When H interstitial defect in amorphous Ga2O3 (structure 5, 180 atoms per cell) is calculated with HSE06 (relaxed in HSE06) (remark: a learned potential made the glass; not checked against measurements; the RPA puts such levels lower in energy), the conduction band minimum minus the (+1/-1) transition level from the lowest formation energy over sites in each charge state (only the hydride included for -1) is -0.06 eV and the CTL (+1/-1) depth from the CBM, most stable site at each charge is 0.23 eV.
When a Zn atom (bonded to 5 O at 1.92 to 2.21 Å) in amorphous phase of In-Ga-Zn-O with 3:1:1 cation stoichiometry (undefected host, quenched structure no. 4) is calculated with DFT-r2SCAN (remark: such values missed their lab check; a learned potential made the glass), the ⁶⁷Zn C_Q is -25.7 MHz and the quadrupolar asymmetry is 0.52.
We ran optB88-vdW//r2SCAN+rVV10 on the reaction BuSH → SBu* + H* (by S-H scission, on the surface's metal atoms; BuSH = butanethiol) on clean TiN (100) facet (simulation cell cross-section 1.16 nm²) (remark: not checked against measurements) and found that its energy change of reaction from isolated reactants to adsorbed products is -1.27 eV.
We ran DFT-HSE06 on an O vacancy near the interface of the (001) face of monoclinic HfO2 on amorphous SiO2 (at a depth of 6.2 Å in amorphous SiO2 from interface 1, 2-fold coordinated by Si) (remark: one site in one model) and found that its total spin magnetic moment (q = +2) is 0.00 Bohr magnetons and its shortest Si-Si distance across the vacancy in charge state +2 is 4.10 angstrom.